Calculated properties

Q: What does LAK with a full core hole on r2SCAN geometries give for an O atom (neighbours Ga at 1.80 Å (which has 5 O), Ga at 1.89 Å (6 O), In at 2.14 Å (6 O)) in amorphous indium-gallium oxide (1:2 In:Ga) (defect-free, quenched sample 2, 1 eV broadening, energy scale calibrated to ZnO's measured peak) (remark: such values missed their lab check; a learned potential made the glass)?
A: The O K-edge absorption onset at a cross section of 0.25 Mb is 532.45 eV, the intensity-weighted mean energy of the O K-edge absorption (528–548 eV) is 539.13 eV, the 1st peak energy in O K-XANES (of 2 peaks) is 534.8 eV and the hν at the 2nd of 2 O K-edge absorption maxima is 539.3 eV.

Q: What does HSE06 give for a V_Si-4H complex near the Si$_{3}$N$_{4}$/Si(001) interface (1.2 Å into the Si from interface 1) (remark: one site in one model; includes a wider rearrangement of the stack; the carrier is trapped on other atoms nearby; not checked against measurements)?
A: The energy of the passivation reaction with respect to free H$_{2}$ molecules, for a Fermi level at the center of the Si bandgap (negative values exothermic) is -2.25 eV.